HSE06 predicts that BaSnBiTaO6 (Cm) has a lowest zone-centre optic mode frequency (negative when imaginary) of 67.85 cm-1. r2SCAN+D3(BJ)+SOC gives RhAgCs₂Cl₆ (P3̄m1) a reciprocal of the direction-averaged inverse hole effective mass of 3.157 m_e. HSE06 gives ordered Cd₀.₅Hg₀.₅S (R3m) (at p = 4.5 GPa) a change in cell volume of -6.311 %. HSE06 gives SnAuSb (P2₁3) a polycrystalline longitudinal elastic wave velocity vl of 3.368 km/s, a transverse sound velocity vt of the polycrystalline aggregate of 1.565 km/s and a Debye temperature (elastic) of 180.3 K.